Computed values

BeLa3CrS7 in P63, neutral S vacancy (VS) (site 2 of 3), 24-atom supercell by HSE06 (remark: not the ground state) => computed widest band gap in the vicinity of the Fermi level 1.567 eV, computed gap between the highest occupied and lowest unoccupied levels 1.567 eV, total magnetic moment per cell 8 μB, highest spin magnetic moment among all atomic sites 3.485 μB
HgGaTeI in P3m1, nanosheet, 3 layers thick by r2SCAN+D3(BJ) => computed energy gap 0.54 eV
Sc2Pd2Pb in P4/mbm by PBEsol => Debye temperature derived from elastic moduli 258.1 K
(11-20)-oriented Ag3Cu2Al3 surface in R3m, 5.7 Å slab by PET-MAD-S 1.6 (machine-learned potential) => surface energy per unit area 1.13 J m-2
L12 CoPt3, Pt-site Mg (MgPt), on 1 of 24 sublattice sites by PBEsol+DMFT => largest long-lived d-shell local moment in the paramagnetic state 1.716 μB, instantaneous d-shell moment (maximum over sites) 1.953 μB
(11-20)-oriented KCaBiI6 surface in P312, 7.9 Å slab by r2SCAN => ionization energy 6.57 eV
Ti2V11 in R-3m, neutral vanadium vacancy (Vac_V) (16-fold site), 52-atom cell, V-rich growth conditions by PET-OMAD-S (machine-learned potential) => energy of formation 3.64 eV
Ta3Te4 in P63/m by r2SCAN => electronic density of states near the Fermi level (within about 0.4 eV) 0.373 states/eV per atom
ordered BaMg0.75Cd0.25 in Im-3m by BEEF-vdW => electronic density of states near the Fermi level (within about 0.4 eV) 0.976 states/eV per atom, G_H 10.82 GPa, Young's modulus E in the Hill approximation 26.90 GPa, E_mix (ref. BaMg and BaCd, both Pmma) 3.553 meV/atom, Poisson's ratio (Voigt–Reuss–Hill average) 0.244, longitudinal wave velocity of the polycrystalline aggregate 2.923 km/s
RuPd7 in Fm-3m, Ru-site Mo (MoRu), on 1 of 4 sublattice sites by HSE06 => near-E_F spin polarization -69.20 %
CsFe2S3 in C2/m, neutral S vacancy (VS) (6-fold site), 24-atom cell, chemical potentials of the pure elements by PET-OMat-S+D3(BJ) (machine-learned potential) => energy of formation 2.74 eV
Sc4AlInSi4 in P4/m by WC => electronic density of states near the Fermi level (within about 0.4 eV) 0.412 states/eV per atom
HfTiPdCu in P4mm, (110) surface, 9.1 Å film by r2SCAN => mean nearest-neighbor separation 2.603 Å, z_max − z_min of the slab's atomic positions 6.867 Å, minimum interatomic distance 2.510 Å
InSnBi in F-43m, (110) surface, 7.8 Å film by PBEsol => work function φ 4.12 eV
AuGaSe2 in I-42m, (101) surface, 15.4 Å film by WC => conduction band minimum below the vacuum level 4.48 eV
Mg8Ga in I4/mmm by LDA => electronic density of states near the Fermi level (within about 0.4 eV) 0.399 states/eV per atom